DFT results

[HSE06@PBE] gamma-ZnCl2, nanosheet, 5-layer-thick film: computed lowest direct bandgap = 5.345 eV
[HSEsol] GeS (11-20) surface [No. 160], 11.3 Å thin film (remark: doubtful: the cells may differ in a second way, such as a distortion that only some of them made, so their differences needn't come from the stated change): computed Eg = 1.1 eV [measured: bulk GeS (Pnma): band gap 1.8 eV (300 K)]
[PBE] RhCo2NiAl4 [No. 123]: density of states within about 0.4 eV of the Fermi energy = 0.433 states/eV per atom, spin polarisation near the Fermi level = 16.24 %, maximum spin magnetic moment on a single atom = 0.465 Bohr magnetons
[r2SCAN] In3Al2P2As3 [No. 160]: computed Eg = 1.1 eV